VS (P63/mmc) by r2SCAN+rVV10 -> K$_0$ 100 GPa
Y$_2$C$_2$Te (#63) by r2SCAN+rVV10 -> atomic volume 19.6 Å³/atom